Simulation summary

V5Re6Si (Cmmm) was studied in OFR2 (remark: doubtful: it includes the strain energy of another functional's geometry), where its formation energy from the elements equals -0.39 eV/atom.
scheelite-type KTcO4 (+1.6% (001) biaxial strain, out-of-plane dimension fixed) was studied in PBEsol (remark: doubtful), where its orientationally averaged effective hole mass (harmonic average) equals 5.692 mₑ.
Li3NpS4 (C2/c) was studied in PBEsol, where its K_0 equals 43 GPa.
Nb5Cr (Cmmm) was studied in r2SCAN, where its lattice parameter along the a axis equals 4.708 Å, its b lattice parameter equals 13.33 Å, its cell length c equals 3.237 Å, its calculated density equals 8.445 g/cc and its mean NN distance equals 2.683 Å.
Within HSEsol, TaTi2S2Se4 (Cm) ((001) biaxial strain, ε = -0.5%) is found to have a N(E) within ~0.2 eV of E_F of 0.332 states/eV per atom.
CuPN2 (I-42d) was studied in r2SCAN, where its VRH shear modulus G equals 110.1 GPa, its E_Hill equals 283.8 GPa, its single-crystal elastic constant C11 equals 320.4 GPa, its single-crystal elastic constant C12 equals 149.7 GPa and its single-crystal elastic constant C13 equals 181.6 GPa.
InGa4P4Sb (Imm2) was studied in PET-MAD-S 1.6+D3(BJ) (machine-learned potential) (remark: without LO-TO splitting), where its maximum zone-center phonon frequency (no LO-TO splitting) equals 382 1/cm.
Mg2Y2Pt3 (R-3m) was studied in PBEsol, where its calculated energy gap equals 0.00 eV.
Ti3VN2 (Imma) was studied in r2SCAN, where its formation energy from the elements equals -1.37 eV/atom.
Within r2SCAN, RuNi2Cu2Al5 (P4mm) is found to have a formation energy from the elements of -0.53 eV/atom.
Within PBEsol, CCrMo (P3m1) is found to have a N(E) within ~0.2 eV of E_F of 0.678 states/eV per atom.
Within r2SCAN+rVV10, PtNi7 (P-6m2) ((0001) biaxial strain, ε = +1.2%) is found to have a calculated energy gap of 0.00 eV.
Within PBEsol+SOC, FeCo3Al2 (P4/mmm) is found to have a total magnetic moment per atom of 0.85 Bohr magnetons per atom.
Be2Si2P3As (C2) was studied in PBEsol, where its formation energy from the elements equals -0.34 eV/atom.
Mg2Cd3Se4Te (Imm2) was studied in PBEsol (remark: doubtful), where its orientationally averaged effective hole mass (harmonic average) equals 0.306 mₑ.
Mg6Co2Ag (P-3m1) was studied in r2SCAN, where its atomic volume equals 17.9 A^3/atom.
Within PBEsol, K4Au4SnGe (C2) is found to have an atomic volume of 27.8 A^3/atom.
Ag4SnSiS6 (Cm) was studied in HISS, where its calculated direct band gap equals 1.645 eV.
Within r2SCAN, Y2SO6 (I-42m) is found to have a calculated direct band gap of 6.102 eV.
Within LDA, NiGe (P6_3/mmc) (remark: doubtful: it includes the strain energy of another functional's geometry) is found to have a formation energy from the elements of -0.35 eV/atom.
Within PBEsol, Ni2CoCuIn8 (P422) is found to have a K_0 of 89 GPa.
Pt5Cu7 (Cmmm) (on the lattice of Ni5Cu7) was studied in BEEF-vdW, where its N(E) within ~0.4 eV of E_F equals 0.514 states/eV per atom.
In3Al4As6Sb (Imm2) was studied in PET-MAD-S 1.6 (machine-learned potential) (remark: without LO-TO splitting), where its maximum zone-center phonon frequency (no LO-TO splitting) equals 370 1/cm.
LiCu4In (F-43m) was studied in r2SCAN, where its calculated density equals 7.483 g/cc, its mean NN distance equals 2.589 Å, its lattice parameter along the a axis equals 6.936 Å and its ⟨d⟩ from the Li site to its 16 NNs equals 2.907 Å.
Within AM05, K4Pt2Te3Se (Cm) is found to have an orientationally averaged effective hole mass (harmonic average) of 1.464 mₑ.
HfZr3Sn2As2 (P3m1) was studied in r2SCAN-L, where its N(E) within ~0.2 eV of E_F equals 0.729 states/eV per atom.
Within PET-MAD-S 1.6 (machine-learned potential), Zr5Se4 (I4/m) (uniaxially strained by -1% along [110]) is found to have an energy difference ΔE with respect to the unstrained lattice of 0.781 meV/atom and a uniaxial stress (tension positive) of -1.143 GPa.
Within r2SCAN+SOC, PuIr3B2 (P6/mmm) (+2.4% biaxial strain in the (0001) plane, other dimensions held) is found to have a N(E) within ~0.2 eV of E_F of 0.577 states/eV per atom, a highest spin moment of any atom of 5.168 Bohr magnetons and a magnitude of the largest atomic orbital magnetic moment of 1.630 Bohr magnetons.
Within PBEsol, BaSrTe2O8 (P-3m1) is found to have a CBM effective mass of 0.51 mₑ.
InSbF6 (C2/m) (uniaxially strained by -1.5% along [100]) was studied in r2SCAN, where its atomic volume equals 17.5 A^3/atom.
Within LDA (VWN), CdGeS2 (P4/mmm) (lattice parameters set to MgGeS2 values) is found to have a N(E) within ~0.2 eV of E_F of 0.098 states/eV per atom.
Within r2SCAN, MoMnFeGa (F-43m) (remark: without LO-TO splitting) is found to have a maximum zone-center phonon frequency (no LO-TO splitting) of 300 1/cm.